Calculated properties

Compound, System, Theory, Remark, Result
ClF3 adsorbed on the bare (111) facet of Pd, "coverage 0.95 per nm², reacted: split into Cl (on Pd) and 3 × F (on Pd), 3 Cl-F bonds opened", r²SCAN+rVV10, -, Σq_Bader over the original adsorbate atoms -2.24 e; change in work function on adsorption (ΔΦ) 0.71 eV
"F2 on the OH/H-terminated Si0.5Ge0.5(100) surface (OH on each dimer's Si, H on its Ge, on alternate sides of the row)", "coverage 0.82 per nm², reacted: split into 2 × F (on Si), 1 F-F bond opened", r²SCAN+rVV10, one random arrangement of the alloy; some Bader basins are ill defined, Σq_Bader over the original adsorbate atoms -1.76 e
ClF3 adsorbed on a bare GaAs(110) slab, "coverage 0.74 per nm², reacted: split into Cl (on As), F (on As) and 2 × F (on Ga), 3 Cl-F bonds opened", r²SCAN+rVV10, -, Σq_Bader over the original adsorbate atoms -2.75 e; vacuum energy level shift on adsorption 0.57 eV